Computed values

Within DFT-PBE, Li6CdCl8 [Fm-3m] (remark: doubtful) is found to have a m_h* (harmonic average over directions) of 1.510 m_e.